Calculated properties

[HSE06] La₂NiZnO₆ (space group C2/m), neutral V(Ni), 40-site supercell (remark: doubtful: a hybrid seldom loses a moment, so this one has probably kept a false state from its start): calculated largest spacing between adjacent energy levels near the Fermi level = 0.635 eV, calculated HOMO-LUMO energy gap ΔEHL = 0.000 eV, total spin moment ms of the cell = 0.000 μB, largest atomic spin magnetic moment = 0.533 μB
[HSE06] NaICl₂ (space group R3̄m), Te(I), 1 of 7 replaced (remark: doubtful): calculated largest spacing between adjacent energy levels near the Fermi level = 1.031 eV